Computed values

compound; space group; system; functional; remark; result
Mn3SnO; R-3m; -; DFT-PBE; -; "mean density of states in a window of roughly ±0.4 eV centred on EF 0.745 states/eV per atom; maximum site-projected spin moment 2.786 Bohr magnetons"
SnFeGe; Ima2; spins alternating (001) planes; DFT-PBE; -; "mean density of states in a window of roughly ±0.4 eV centred on EF 0.441 states/eV per atom; maximum site-projected spin moment 1.740 Bohr magnetons; energy relative to the ferromagnetically initialized state -38.50 meV per Fe atom"
cementite (Fe3C); Pnma; +1% uniaxial strain along [001]; DFT-PBE; -; "mean density of states in a window of roughly ±0.4 eV centred on EF 0.859 states/eV per atom; spin polarization around the Fermi energy -20.74 %; maximum site-projected spin moment 2.001 Bohr magnetons; strain energy 0.532 meV/atom; stress along the uniaxial loading direction (positive for tension) 2.070 GPa"
SnSSe; P3m1; -; DFT (LDA); -; mean density of states in a window of roughly ±0.4 eV centred on EF 0.418 states/eV per atom
TaTi3Si8; Pmm2; -; DFT-r2SCAN; -; mean density of states in a window of roughly ±0.4 eV centred on EF 0.301 states/eV per atom
NbCoAl2; P4/mmm; spins alternating (001) planes; DFT-PBEsol; -; "mean density of states in a window of roughly ±0.4 eV centred on EF 0.725 states/eV per atom; maximum site-projected spin moment 0.844 Bohr magnetons; E − E(FM start) -5.99 meV per Co atom"
Hf2Ta3WC6; C2; under uniaxial strain of -2% in the [100] direction; DFT-PBE; -; "mean density of states in a window of roughly ±0.4 eV centred on EF 0.292 states/eV per atom; strain energy 7.262 meV/atom; stress along the uniaxial loading direction (positive for tension) -9.688 GPa"
Sb3B5As8; Pm; -; revTPSS; doubtful: the average over energy may be far from the value at the Fermi level itself, and can even change the other way; mean density of states in a window of roughly ±0.4 eV centred on EF 0.180 states/eV per atom
HfRu2IrO8; C2/m; under uniaxial strain of +2.4% in the [100] direction; DFT-PBE; -; "mean density of states in a window of roughly ±0.4 eV centred on EF 0.657 states/eV per atom; strain energy 2.203 meV/atom; stress along the uniaxial loading direction (positive for tension) 2.737 GPa"
Pb3HfNb2O9; Cmmm; -2.4% equibiaxial strain in (001); DFT-r2SCAN; -; "mean density of states in a window of roughly ±0.4 eV centred on EF 0.296 states/eV per atom; mean biaxial stress (tension positive) -10.64 GPa"
GaBi; P4/nmm; -; revPBE; -; mean density of states in a window of roughly ±0.4 eV centred on EF 0.330 states/eV per atom
CoCuSb6; Pmn21; +1.5% uniaxial strain along [010]; r2SCAN+rVV10; -; mean density of states in a window of roughly ±0.4 eV centred on EF 0.474 states/eV per atom
Ta2Mo2SeTe7; Pm; +0.75% biaxial strain in the (001) plane; optB88-vdW; -; mean density of states in a window of roughly ±0.4 eV centred on EF 0.467 states/eV per atom
CdPb3Cu2O6; P4mm; with the lattice vectors of CdSn3Cu2O6; DFT (LDA); -; "mean density of states in a window of roughly ±0.4 eV centred on EF 0.237 states/eV per atom; spin polarization around the Fermi energy -4.69 %"
AuCu3Sn4; C2; -; r2SCAN+rVV10; -; mean density of states in a window of roughly ±0.4 eV centred on EF 0.313 states/eV per atom
ZrMo2ReS8; P3m1; -; DFT (LDA); doubtful; "mean density of states in a window of roughly ±0.4 eV centred on EF 0.294 states/eV per atom; spin polarization around the Fermi energy 4.05 %"